Simulation summary

compound  space group  system  theory  single-atom (Einstein) wavenumber (stiffest axis, with all other atoms held) [cm-1]  single-atom (Einstein) wavenumber (middle axis, with all other atoms held) [cm-1]  single-atom (Einstein) wavenumber (softest axis, with all other atoms held) [cm-1]
4H-silicon carbide  -  oxygen at the carbon position (O$_\text{C}$), 4H polytype, charge +2, C3v symmetry, atom: the defect's O, with 4 Si as neighbours  r²SCAN  383  380  377
diamond cubic silicon  Fd$\bar{3}$m, no. 227  nitrogen–carbon defect pair (N$_\text{i}$–C$_\text{i}$), charge -1, Cs symmetry, atom: the defect's C, with 3 Si as neighbours  r²SCAN  1070  694  245
low quartz (silicon dioxide)  -  copper–boron defect pair (Cu$_\text{i}$–B$_\text{Si}$), charge +1, C1 symmetry, atom: the defect's B, with 4 O and 1 Cu as neighbours  r²SCAN  1036  814  597